First-principles data

m-HfO₂, complex of substitutional strontium on the hafnium site and substitutional silicon on the hafnium site (SrHf–SiHf), charge -1, spin 1/2, about C1 symmetry, nucleus: O with 3 Hf at 2.05 to 2.12 Å, 2.68 Å from the atom with the most spin | r²SCAN on HSE06 geometries (remark: this charge is never the stable one; in a test radical the isotropic part was over 25% off the all-electron value) | a_iso(¹⁷O) -5.94 MHz | ¹⁷O dipolar hyperfine coupling T (A∥ = a_iso + 2T) -3.79 MHz
pristine Pt(111), Cl atom (bonded to 3 Pt of the surface) of the adsorbed product of the step TaCl5 → TaCl4* + Cl*, at a coverage of 0.94/nm² | r²SCAN ΔSCF on r²SCAN+rVV10 geometries (remark: its lab check passed, but had no case like this; the program warned about the relaxation's electronic state; the product may have lower forms) | Cl 2p3/2 core-level binding energy relative to EF (calibrated against one experimental peak) 198.38 eV
HfZrO4 (space group Pc), Al on Zr's site next to W on Hf's site, an ordered alloy, in its lowest form at each charge | DD-r²SCAN (remark: not checked against measurements) | relaxation volume (charge state -1, electron reservoir at the VBM) -4.8 Å3 | relaxation volume at charge -1, Fermi level at the bottom of the conduction band -7.0 Å3
ordered Ga₀.₇₅Al₀.₂₅P (space group P4̄3m), substitutional ruthenium on the gallium site (RuGa), alloy with ordered site occupancies | DD-RSH-CAM | most positive thermodynamically stable charge state 1 e | lowest stable charge state -2 e